{"formula": "vanadium telluride V3Te2", "sg": "I4/mmm, No. 139", "xc": "HSE06+D3(BJ)", "C33 [GPa]": 137.7, "C44 [GPa]": 8.38, "Poisson's ratio (Voigt–Reuss–Hill average)": 0.342}
{"formula": "CuLaGe2Si", "sg": "I4mm, No. 107", "xc": "HSE06", "density of states within about 0.2 eV of the Fermi energy [states/eV per atom]": 0.267}
{"formula": "ordered Sn0.5Ge0.5S0.25Se0.75", "sg": "Pm, No. 6", "xc": "r²SCAN+rVV10", "volume per atom [Å^3/atom]": 25}
{"formula": "barium zinc copper silicide BaZnCuSi", "sg": "R3m, No. 160", "xc": "PET-MAD-S 1.6 (machine-learned potential)", "remark": "without LO-TO splitting", "top zone-centre optical mode [cm^-1]": 300}